Simulation summary

compound  space group  method  remark  result
Pt3SiGe4  R3m, rhombohedral  PET-OMAD-S (machine-learned potential)  -  C11 110.3 GPa; C12 133.5 GPa; C13 78.73 GPa; C33 92.97 GPa; C44 11.74 GPa
NaCaP  P4/nmm  DFT (LDA)  doubtful: the cell is unstable against strain in DFT  C11 53.20 GPa; C12 0.02 GPa; C13 25.81 GPa; C33 44.06 GPa; C44 -15.10 GPa
AlScIrPt  F-43m, cubic  DFT-PBEsol  doubtful: the cell is unstable against strain in DFT  C11 130.1 GPa; C12 221.6 GPa; C44 86.63 GPa
MnGe4S2Se3  R3m, rhombohedral  PET-OMat-S (machine-learned potential)  not the ground state  C11 59.62 GPa; C12 45.11 GPa; C13 19.83 GPa; C33 33.58 GPa; C44 -19.57 GPa
ordered LiBa0.5Sr0.5Sb  P-4m2, tetragonal  DFT-PBEsol  doubtful: the cell is unstable against strain in DFT  C11 32.28 GPa; C12 30.88 GPa; C13 17.09 GPa; C33 46.08 GPa; C44 -22.14 GPa
KTl2TaSe4  I-42m, tetragonal  PET-OMAD-S (machine-learned potential)  -  C11 47.59 GPa; C12 7.65 GPa; C13 7.14 GPa; C33 31.16 GPa; C44 -3.82 GPa
Na2BeGeSe4  I-4, tetragonal  PET-MAD-S 1.6 (machine-learned potential)  -  C11 72.38 GPa; C12 23.73 GPa; C13 27.64 GPa; C33 30.66 GPa; C44 22.91 GPa
KAlO3  P4mm  DFT-PBEsol  doubtful: the cell is unstable against strain in DFT  C11 109.3 GPa; C12 77.52 GPa; C13 47.67 GPa; C33 70.51 GPa; C44 24.47 GPa
CaZr2Ag2  I4/mmm  PET-OMAD-S (machine-learned potential)  -  C11 52.21 GPa; C12 86.69 GPa; C13 60.71 GPa; C33 114.8 GPa; C44 19.53 GPa
BaMgO2  P4/nmm, tetragonal  DFT-PBEsol  doubtful: the cell is unstable against strain in DFT  C11 98.96 GPa; C12 178.4 GPa; C13 43.04 GPa; C33 175.2 GPa; C44 39.97 GPa
NiV  Pm-3m, cubic  DFT-HSE06  doubtful: the cell is unstable against strain in DFT  C11 164.4 GPa; C12 383.5 GPa; C44 -22.13 GPa
HfPt2B2  I4/mmm, tetragonal  DFT-PBEsol  doubtful: the cell is unstable against strain in DFT  C11 139.3 GPa; C12 509.4 GPa; C13 165.3 GPa; C33 496.1 GPa; C44 124.3 GPa